DFT results

Q: What does PBEsol on HSE06 geometries give for a Re_Mg center in MgO (q = +2, S = 3/2, near-Oh symmetry)?
A: The sum of Mg atomic spin populations is 0.06 electrons, the sum of O atomic spin populations is 0.85 electrons and the sum of Re atomic spin populations is 2.09 electrons.